First-principles data

bare RuAl(110), B atom (bonded to 3 F, and to 2 Ru of the surface) of intact adsorbed BF3, coverage 1.00 per nm² | r2SCAN+rVV10 | d_min(B–F) 1.38 Å | length of the longest boron–fluorine bond 1.44 Å | length of the shortest bond from boron to surface ruthenium 2.43 Å | longest B–Ru(surf) bond length 2.44 Å | height relative to the topmost heavy atom of the surface before adsorption 1.9 Å